AuNb2Ta2C3 [P6_3/mmc, #194] was studied in r2SCAN, where its formation energy from the elements equals -0.6 eV per atom.